DFT results

Formula	Symmetry	Method	Mean atomic volume [Å³ per atom]
Mg4Pt2GaSi	P-6m2	r²SCAN-L	17.3
CsCuI2	P4/nmm	r²SCAN+D4	37.9